Calculated properties

rev-vdW-DF2 gives MoF on C-precovered Mo(110) (8.9 C/nm²) (1.12 nm² cell) (remark: this method missed its lab check on clean surfaces; the surface itself rearranges; the layer rearranges into a higher form than its reference, and a lower one may exist; the layer has a lower arrangement that the search missed; may include a further rebuilding of the surface) a formation energy relative to Mo(s), HF(g) and H2(g) of -1.75 eV and an adsorption energy difference from the bare surface (positive if weaker) of -1.41 eV.

transition-state theory on r2SCAN+rVV10 gives MoOF4 adsorbed on amorphous Al2O3 film surface with an areal OH density of 7.2/nm² (1.11 nm² cell) (remark: not checked against measurements; one patch of a glass that a learned potential made; the reference surface relaxed to a lower form; the slab has a lower form) an Arrhenius activation energy of molecular desorption at 250 °C of 1.99 eV, a log10 of the desorption prefactor of the molecularly adsorbed species in s⁻¹ at 250 °C of 17.5, a common logarithm of k_des in s⁻¹ for the molecularly adsorbed species leaving intact at 150 °C of -6.2, a common logarithm of k_des in s⁻¹ for the molecularly adsorbed species leaving intact at 250 °C of -1.6, a common logarithm of k_des in s⁻¹ for the molecularly adsorbed species leaving intact at 350 °C of 1.4 and a common logarithm of k_des in s⁻¹ for the molecularly adsorbed species leaving intact at 450 °C of 3.6.

transition-state theory on HSE06-D3(BJ)//r2SCAN+rVV10 predicts that the reaction H2(g) + CH3* → H* + CH4(g) (exchange with a surface group; the molecule's H atom bonds to the surface group's C atom, and the rest of the molecule stays on the surface) at a surface Ga atom on otherwise clean GaAs(110) (a neighbouring As bears H, 1.35 nm² cell) (remark: not checked against measurements) has a decadic logarithm of the rate per available site in 1/s, from the gas phase over the barrier, at 1 Torr and 400 °C of -6.5, a decadic logarithm of the rate per available site in 1/s, from the gas phase over the barrier, at 1 Torr and 550 °C of -4.7 and a decadic logarithm of the rate per available site in 1/s, from the gas phase over the barrier, at 1 Torr and 700 °C of -3.5.

LAK on r2SCAN geometries predicts that a Zn atom (bonded to 4 O at 1.92 to 2.06 Å) (the lower in coupling of 2 such) in amorphous In-Zn-O with In:Zn = 1:5 (defect-free, quenched sample 1) (remark: such values missed their lab check; a learned potential made the glass) has a C_Q(⁶⁷Zn) of -20.3 MHz.

rev-vdW-DF2 gives the surface reaction MoH2_ads + H_ads → MoH_ads + H2_ads on Si-terminated Mo3Si(110) a Mo–H distance in the transition state, breaking bond of 2.25 angstrom, a H–H distance at the transition state (forming bond) of 1.15 angstrom, a magnitude of the imaginary vibrational wavenumber at the saddle point, slab kept rigid of 791 cm⁻¹, a net QTAIM charge on the adsorbate in the transition state of -0.39 e and a zero-point energy contribution to the forward activation barrier of -0.07 eV.

harmonic transition-state theory on r2SCAN+rVV10//rev-vdW-DF2 gives the surface reaction CH2CNHCH2_ads → CH2CNHCH_ads + H_ads on single-crystal Ru(0001) (remark: the same calculation in rev-vdW-DF2 missed its lab check on barriers) a log10 k_fwd (s⁻¹) at 200 °C of 10.1, a log10 k_fwd (s⁻¹) at 300 °C of 10.7, a log10 k_fwd (s⁻¹) at 400 °C of 11.1 and a log10(k_rev/s⁻¹) at 300 °C, per site at unit coverages of 7.7.

dielectric-dependent range-separated hybrid r2SCAN predicts that O_Se in free-standing puckered monolayer GeSe has a favored charge state with the Fermi energy at the gap centre of 0.00 e, a maximum stable charge state of 0.00 e and a most negative stable charge state of -2 e.

r2SCAN+rVV10 gives an anatase cell of 8 TiO2 units with 1 Mg and 2 Sb occupying Ti positions (lowest arrangement found, stress-free, space group P2, the ideal anatase cell's axes a ≤ b) (remark: not checked against measurements) a lattice constant a of 3.820 angstrom, a unit-cell edge length b of 3.820 angstrom, a c-axis lattice constant of 9.747 angstrom and a V_cell/Z of 35.56 Å3.

PBEsol gives cubic dirhodium phosphide (Rh2P) in Fm-3m (remark: not checked against measurements) a spin-summed Fermi surface area of 32.1 Å⁻², a Fermi velocity averaged over the Fermi surface of 9.00 ×10⁵ m/s and a density of states at the Fermi level of 0.307 states/(eV atom).

r2SCAN + T-matrix and Boltzmann transport predicts that substitutional P on the As site (P_As) in indium arsenide (InAs) (neutral, 1e20 defects/cm³, 300 K, relaxation-time approximation) (remark: this method missed its lab check; the host's gap nearly or wholly closes in this functional) has a vibrational frequency below which modes carry 50% of the phonon heat flux of 1.1 THz and a MFP below which phonons contribute 50% of the lattice thermal conductivity of 390 nm.

PBEsol at r2SCAN's lattice predicts that substitutional Si on the N site (Si_N) in gallium nitride (GaN) (charge 0, Cs but nearly C3v symmetry, local vibrational mode: the highest of 3, mainly a stretch of Ga-Si, in a phonon gap) (remark: its lab check passed, but had no case like this) has a mode frequency (harmonic) of 479 cm⁻¹.

PBE0-D3(BJ)/SMD//B3LYP-D4 predicts that acidic Si–C hydrolysis (cluster: SiF3-CH3, model for: low-k SiCOH, etchant: aq. H3O⁺) (no further explicit waters, etchant at 1 mol/L, direct path with no adduct) (remark: this method missed its lab check; the change with temperature is unreliable; with so few waters the separated reactants lie too high, so the etchant seems too reactive) has a base-10 logarithm of the per-bond Eyring rate in s⁻¹ at 80 °C and an etchant concentration of 1 mol L⁻¹ of -15.3 and a base-10 logarithm of the per-bond Eyring rate in s⁻¹ at 160 °C and an etchant concentration of 1 mol L⁻¹ of -11.1.

HISS predicts that Ge substituting for Ga near the a-HfO2/a-InGa3Zn2O8 interface (3.3 Å into the amorphous InGa3Zn2O8 from interface 1) (remark: one site in one model; shallow levels aren't counted; includes a wider rearrangement of the stack) has a stable charge state across the a-InGa3Zn2O8 band gap of 1 e.

LDA gives GaN (wurtzite), Lu content 16.7% of cation sites ((0001) film at -2% biaxial strain, one quasi-random Ga40Lu8N48 cell) (remark: not checked against measurements) a longitudinal wave velocity along the c axis at constant electric displacement of 6.90 km/s.

binary-encounter-Bethe (BEB) theory on Hartree-Fock orbitals with an ωB97M-V threshold predicts that gaseous AlMe2(NEt2) (name: (diethylamido)dimethylaluminium) (remark: not checked against measurements) has an electron-impact total ionization cross section (TICS) at 8 eV of 0.00559 Å², an electron-impact total ionization cross section (TICS) at 10 eV of 0.397 Å², an electron-impact total ionization cross section (TICS) at 12 eV of 0.969 Å², an electron-impact total ionization cross section (TICS) at 15 eV of 2.73 Å², an electron-impact total ionization cross section (TICS) at 20 eV of 7.75 Å² and an electron-impact total ionization cross section (TICS) at 30 eV of 14.9 Å².

HSE06 on r2SCAN geometries predicts that an O atom (bonded to 1 In, 1 Ga and 2 Zn; 3.93 Å from the defect) at interstitial H (charge -1; as a hydroxyl; nearest metals Ga at 2.6 Å, Zn at 2.6 Å, Ga at 2.7 Å, Zn at 2.7 Å and In at 3.0 Å) in a-InGaZnO4 cooled at a rate of 270 × 10¹² K/s (remark: such values missed their lab check; a learned potential made the glass; it may ionize in a larger cell; metals trap two of the electrons, and in HSE06 such forms are almost never as stable as charge +1; includes a lasting rearrangement of the glass) has an electric quadrupole coupling constant C_Q of the O-17 nucleus of 2.26 MHz.

binary-encounter-Bethe (BEB) theory on Hartree-Fock orbitals with an ωB97M-V threshold predicts that gaseous InCpMe2 (name: (cyclopentadienyl)dimethylindium) (remark: not checked against measurements) has a σ_max (total electron-impact ionization) of 21.4 Å² and an E(σ_max) for electron-impact ionization of 72 eV.

HSE06 gives interstitial oxygen in amorphous indium gallium oxide (In:Ga = 2:1) (at a site where it rests at charge 0 as a peroxide ion, with O bonded to In at 2.18 Å, In at 2.23 Å, In at 2.26 Å, and O bonded to In at 2.17 Å, In at 2.43 Å, In at 2.56 Å, Fermi level at the conduction band minimum, against ½O2) (remark: a learned potential made the glass; not checked against measurements, and a related check on crystals missed; a single hole may be bound too weakly; one site in one model) an E^f (q = -1) of 0.85 eV.

ωB97M-V/SMD//B3LYP-D4 gives aqueous Nb–N bond cleavage by H2O2 (O–O bond intact) in the NbO(OH)2-NHNbO(OH)2 cluster model of an oxidized niobium nitride surface (3 further explicit waters, etchant at 1 mol/L, a path on which the metal first binds the new group) (remark: this method missed its lab check; no saddle was found, so a constrained structure stands in for it; in ωB97M-V/SMD it lies below a neighboring minimum, so is no barrier from that side; includes the metal's uptake of water; the metal may hold too few waters; forms with a further bridge, which can be much lower, were left out) a free energy of the third transition state (Nb-N bond breaking) with respect to the isolated reactants at 25 °C of -40.2 kJ/mol.

ωB97M(2)//PBE0-D3(BJ) gives the gas-phase reaction TaBr5 + NH3 → TaBr4(NH2) + HBr (remark: not checked against measurements; the barrier from the reactants' complex may be much higher) a single-step enthalpy of the transition state relative to separated reactants at 298 K of 31.2 kJ/mol.

HSE06 on r2SCAN geometries predicts that a Ga atom (neighbours O at 1.83, 1.91, 1.92 and 1.95 Å; nearest metal Zn at 2.78 Å; 1.81 Å from the defect) at an O vacancy (charge +1; the missing O was bonded to 2 Ga and 2 Zn; nearest metals Ga at 1.8 Å, Ga at 1.8 Å, Zn at 2.3 Å, Zn at 2.4 Å and Zn at 3.5 Å) in amorphous Ga-Zn oxide (Ga:Zn = 1:1) (remark: a learned potential made the glass; this form is never the stable one in HSE06) has a s-orbital spin population in the atom's PAW sphere of 0.009 electrons, a p-electron spin moment of the atom within its PAW sphere of 0.011 electrons and a d component of the site-projected spin magnetisation (PAW sphere) of 0.008 electrons.

B3LYP-D4/C-PCM predicts that the second transition state in the aqueous cleavage of the Ge-Si bond of Ge(OSiH3)3-SiH3 (a cluster model of SiGe under its native oxide) by OH⁻ (3 further explicit waters, etchant at 1 mol/L, associative path; at this point: Ge-Si breaks) has a r(Ge–Si_leaving) of 3.478 angstrom and a magnitude of the imaginary frequency ν‡ of 109 cm⁻¹.

LAK on r2SCAN geometries gives an O atom (bonded to 3 In; 2.75 Å from the defect) at an O vacancy (charge +2; the missing O was bonded to 4 In; nearest metals In at 2.1 Å, In at 2.5 Å, In at 2.6 Å, In at 2.7 Å and Zn at 3.6 Å) in a-In–Ga–Zn–O with cation ratio In:Ga:Zn = 2:1:1 (remark: such values missed their lab check; a learned potential made the glass) an electric quadrupole coupling constant C_Q of the O-17 nucleus of 5.08 MHz.

HSE06-D3//r2SCAN+rVV10 predicts that TiCl4 adsorbed on hydroxylated bixbyite Y2O3(111), with 3.1 bridging OH per nm² (coverage 0.52 per nm², reacted: split into TiCl3 (on O and Y) and Cl (on Y), 1 Ti-Cl bond opened) (remark: not checked against measurements; other products may be lower) has a reactive adsorption energy from the gas (negative if exothermic) of -5.45 eV.